First-principles data

Calculations on Nb on As's site in As2Se3 (space group C2/m) (on the 4i site with 6 Se neighbours at a mean 2.68 Å) with DD-RSH-CAM yield a minimum Nb–Se interatomic distance in charge state -1 of 2.45 angstrom, a Δr(Nb) from the lattice site, q = -1 of 0.21 angstrom, a minimum Nb–As interatomic distance in charge state -2 of 2.57 angstrom and a Δr(Nb) from the lattice site, q = -2 of 0.62 angstrom.